First-principles data

formula & space group & method & remark & ΔE_mix vs. P6222 MoSn2 and P6222 WSn2 [meV/atom] \\
\hline
Sn6W2Mo & C222, orthorhombic & GGA-PBE & doubtful: it includes the strain energy of another functional's geometry & -2.774 \\